- Ruddlesden-Popper Ba2ZrO4 [I4/mmm]: derived from the RPA on the volume (on PBEsol's orbitals) ρ_RPA 6.04 g/cm³
- PdPb9 [I4/m, tetragonal]: r2SCAN meta-GGA net spin moment 0.0 μ_B/atom
- CsAgWO4 [I-4]: r2SCAN+rVV10 net spin moment 0.0 μ_B/atom
- TbPd4Cd3 [Im-3m, cubic]: r2SCAN meta-GGA atomic volume 18 Å³ per atom
- Hf2Ti2C3S [P6_3/mmc, hexagonal]: r2SCAN meta-GGA calculated density 8.63 g/cm³, formation energy with respect to competing phases 17 meV per atom, cohesive energy 7.23 eV/atom, DOS at EF 0.30 per eV per atom
- NaNbN2 [P6_3/mmc, hexagonal]: r2SCAN meta-GGA calculated density 4.99 g/cm³, formation energy with respect to competing phases 10 meV per atom, cohesive energy 5.25 eV/atom
- KVCl3 [P63/mmc]: r2SCAN meta-GGA calculated density 2.63 g/cm³, formation energy with respect to competing phases -28 meV per atom, cohesive energy 3.83 eV/atom
- Li3La3Tl2In [P-62m]: r2SCAN meta-GGA net spin moment 0.0 μ_B/atom